Computed values

[DFT-r2SCAN] Ti6O2N (P-31m): ρph(300 K) along the best-conducting direction (r2SCAN, SOC-corrected where applicable) = 80.07 μΩ·cm